DFT results

Task: estimate the DFT (PBEsol) result for Sc substituting for Hf (site 2 of 2) in monoclinic Sr3CaHf4O12 (No. 6) (1 in 8) (remark: doubtful: the moment doesn't fit the electron count, so bands are partly filled on this k-mesh).
Answer: total magnetization of the cell 0.838 Bohr magnetons and largest atomic spin magnetic moment 0.097 Bohr magnetons

Task: estimate the hybrid DFT (HSE06) result for In substituting for Sn (9-fold site) in hexagonal LaRh6Sn4 (No. 187) (1 in 12).
Answer: density of states within about 0.4 eV of the Fermi energy 0.328 states/eV per atom